Calculated properties

| formula | symmetry | system | functional | remark | result |
|---|---|---|---|---|---|
| MoGe₅N₈ | Pmna, #53 | far configuration | DFT-r2SCAN | - | total magnetic moment per cell 4 μ_B; maximum local spin moment 1.259 μ_B |
| RbTe | Pbam, #55 | Ca_Rb center, substituted fraction x = 1/16 | DFT-r2SCAN | - | total magnetic moment per cell 1 μ_B; maximum local spin moment 0.172 μ_B |
| ordered Mg₀.₂₅Cd₀.₂₅Zn₀.₅O | P4̄2m, #111 | Vac_Cd⁰ center, 32-atom supercell | DFT-PBEsol | - | total magnetic moment per cell 1.998 μ_B; maximum local spin moment 0.280 μ_B |
| Ca₂Zn₂P₃ | P1̄, #2 | O_P center (next to 3 Ca and 4 Zn), substituted fraction x = 1/12 | DFT-r2SCAN | doubtful: the moment doesn't fit the electron count, so bands are partly filled on this k-mesh | total magnetic moment per cell 0.556 μ_B; maximum local spin moment 0.046 μ_B |
| KLaFe₂O₆ | P4/mmm, #123 | Vac_La⁰ center, 40-atom supercell | DFT-r2SCAN | doubtful | total magnetic moment per cell 30.56 μ_B |
| scheelite-type YVO₄ | I4₁/a, #88 | Cu_V center, substituted fraction x = 1/4 | DFT-r2SCAN | - | total magnetic moment per cell 4 μ_B; maximum local spin moment 0.983 μ_B |
| CuGaCl₂I₂ | P1, #1 | Se_Cl center (site 1 of 2), substituted fraction x = 1/12 | DFT-r2SCAN | - | total magnetic moment per cell 1 μ_B; maximum local spin moment 0.305 μ_B |
| NaRhS₂ | R3̄m, #166 | Rh_S⁰ center, 28-atom supercell | DFT-r2SCAN | - | total magnetic moment per cell 1 μ_B; maximum local spin moment 0.657 μ_B |
| BaCoSe₂O₈ | R3̄, #148 | S_O center (4-fold site), substituted fraction x = 1/24 | r²SCAN+rVV10 | - | total magnetic moment per cell 9 μ_B; maximum local spin moment 2.660 μ_B |
| Ti₂Pt₉Pd | P4/mmm, #123 | Co_Pt center (site 3 of 4), substituted fraction x = 1/18 | DFT-PBEsol | doubtful | total magnetic moment per cell 1.612 μ_B |
| FrCdCl₃ | Pm3̄m, #221 | Li_Cd center, substituted fraction x = 1/8 | DFT-PBEsol | doubtful | total magnetic moment per cell 0.999 μ_B |
| CaMgSbI | - | Ag substituting for Ca in a sheet, 1 in 8 | HLE17 | doubtful: the moment doesn't fit the electron count, so bands are partly filled on this k-mesh | total magnetic moment per cell 0.556 μ_B; maximum local spin moment 0.053 μ_B |
| RbMnO2 | P-1 | neutral Rb vacancy (7-fold site), 24-atom cell | r²SCAN+rVV10 | not the ground state | total magnetic moment per cell 23 μ_B; maximum local spin moment 3.346 μ_B |
| pyrite-type PbO₂ | Pa3̄, #205 | Rh_Pb center, substituted fraction x = 1/8 | r²SCAN+rVV10 | doubtful: the moment doesn't fit the electron count, so bands are partly filled on this k-mesh | total magnetic moment per cell 1.286 μ_B; maximum local spin moment 0.687 μ_B |
| CsAcS2 | R-3m | Cl substituting for S, 1 in 14 | DFT-HSE06 | doubtful | total magnetic moment per cell 0.249 μ_B; maximum local spin moment 0.013 μ_B |
| ZrO2 | Pca21 | Ca substituting for Zr, 12.5% Ca | rVV10 | - | total magnetic moment per cell 0.001 μ_B; maximum local spin moment 0.001 μ_B |
| SiO₂ | I4̄2d, #122 | Fe_Si center, dopant: Fe, 6.25% | DFT-r2SCAN | - | total magnetic moment per cell 4 μ_B; maximum local spin moment 3.101 μ_B |
| In₂Ga₄As₃Sb₃ | P31m, #157 | Pb_In center, substituted fraction x = 1/6 | DFT-PBEsol | doubtful | total magnetic moment per cell 0.240 μ_B; maximum local spin moment 0.022 μ_B |
| ScInS₂ | R3̄m, #166 | Cd_In center, substituted fraction x = 1/7 | DFT-PBEsol | doubtful | total magnetic moment per cell 0.385 μ_B; maximum local spin moment 0.085 μ_B |
| Mg₂FeH₆ | Fm3̄m, #225 | Vac_H⁰ center, 36-atom supercell | mBJ | - | total magnetic moment per cell 1 μ_B; maximum local spin moment 0.555 μ_B |
| Cs₄H₃Br | Pmmm, #47 | Vac_Br⁰ center, 32-atom supercell | DFT-PBEsol | - | total magnetic moment per cell 1 μ_B; maximum local spin moment 0.025 μ_B |
| La3NiInSbS6 | P1 | middle pair | SOGGA | not the ground state | total magnetic moment per cell 4 μ_B; maximum local spin moment 1.110 μ_B |
| CrNi₇ | P6̄m2, #187 | Ag_Ni center (site 1 of 3), substituted fraction x = 1/21 | DFT-HSE06 | doubtful | total magnetic moment per cell 24.91 μ_B |
| FeCo2Ga | Fm-3m | Mn substituting for Fe, 1 in 8 | DFT-r2SCAN | doubtful | total magnetic moment per cell 41.44 μ_B |